Simulation summary

With DFT-HSE06, we obtain for B4N3As (P3m1) (+2.4% biaxial strain in the (0001) plane, other dimensions held) an electronic density of states near the Fermi level (within about 0.2 eV) of 0.064 states/eV per atom.
Calculations on tetragonal HfTi2Al4 (I4/mmm) with DFT-r2SCAN yield a lattice constant a of 6.660 Å, a lattice parameter c of 5.345 Å, a density of 5.353 g/cm^3 and an average nearest-neighbor distance ⟨d_NN⟩ of 2.661 Å.
Calculations on orthorhombic KGaH2 (Cmcm) with PET-OMAD-S (machine-learned potential) yield a cell volume per atom of 18 A^3/atom.
With r2SCAN+rVV10, we obtain for TiNbAu (P-3m1) an electronic density of states near the Fermi level (within about 0.2 eV) of 0.635 states/eV per atom.